According to r²SCAN ΔSCF on r²SCAN+rVV10 geometries, a C atom (bonded to 3 H and N) of intact adsorbed HNEtMe on clean TiN(100) (adsorbate coverage of 0.86 per nm²) (remark: not checked against measurements) has an initial-state part of the C 1s shift (relative to C bonded to 3 H and N in gaseous HNEtMe, after adding the adsorbate-free surface's work function) of 0.81 eV.
At the r²SCAN ΔSCF on r²SCAN+rVV10 geometries level, a C atom (bonded to H and 2 C) of intact adsorbed acetylacetone (enol) on clean Cu2O(111) (adsorbate coverage of 0.81 per nm²) (remark: not checked against measurements; another termination may be more stable; the surface is metastable, as it has a lower form; includes a rearrangement of the slab) shows an initial-state part of the C 1s shift (relative to C bonded to H and 2 C in gaseous Hacac) of 1.44 eV.
According to r²SCAN ΔSCF on r²SCAN+rVV10 geometries, a C atom (bonded to 3 H and N; C-N 1.46 Å; one of 5 alike) of intact adsorbed SiH(NMe2)3 on bare C54-TiSi2(001) (coverage 0.64 per nm²) (remark: not checked against measurements; the thin slab distorts; the surface is metastable, as it has a lower form) has an initial-state part of the C 1s shift (relative to C bonded to 3 H and N in gaseous SiH(NMe2)3, after adding the adsorbate-free surface's work function) of 0.83 eV.